Computed values

Q: What does WC give for CdS [I4/mmm] (under +3% of biaxial strain in the (001) plane)?
A: The computed gap between filled and empty levels is 0.000 eV.

Q: What does PBEsol+D3(BJ) give for a neutral arsenic vacancy defect (site 2 of 3) in Al2AsSb [P3m1, trigonal] (48-atom supercell)?
A: The computed gap between filled and empty levels is 0.000 eV.